compound & space group & measured & functional & enthalpy of formation [eV atom⁻¹] \\
\hline
VH2BO5 & Cc, monoclinic & - & r²SCAN & -2.00 \\
ScAlC & Cmcm, orthorhombic & - & r²SCAN & -0.60 \\
LiRaCl3 & R-3c, rhombohedral & - & r²SCAN & -2.55 \\
ZnSe & - & formation enthalpy = -163 kJ/mol (298 K) & r²SCAN & -0.85 \\
Si4OCl4 & Amm2, orthorhombic & - & r2SCAN+D4 & -1.11 \\
NaMgBN2 & I-4m2, tetragonal & - & r²SCAN & -0.79 \\
Tl4CdI2Br4 & P4/mnc, tetragonal & - & r2SCAN+rVV10 & -0.89 \\
Tl2ZnGeO4 & I-4, tetragonal & - & r²SCAN & -1.38 \\
PbB2O2F4 & P1, triclinic & - & r²SCAN & -2.71 \\
Zr6RuTe2 & P-62m & - & r2SCAN+rVV10 & -0.68 \\
Ti2Ta5In & P4/mmm, tetragonal & - & PBEsol & -0.08 \\
SrMg3Ga & P4/nmm, tetragonal & - & r²SCAN & -0.24 \\
PdAsS & P2_13, cubic & - & r2SCAN+rVV10 & -0.43 \\
TaSeS & R3m & - & rev-vdW-DF2 & -0.97 \\
Li2MgPdO3 & Pmmn, orthorhombic & - & r²SCAN & -1.89 \\
Bi2O2(TeO3) & Cm, monoclinic & - & r2SCAN+rVV10 & -1.29 \\